Simulation summary

| Compound | Symmetry | Method | Volume [Å³ per atom] |
|---|---|---|---|
| Ca2ZrO4 | Pbam | DFT-r2SCAN | 13.2 |
| NaLi2As | P6_3/mmc | DFT-PBE | 19.7 |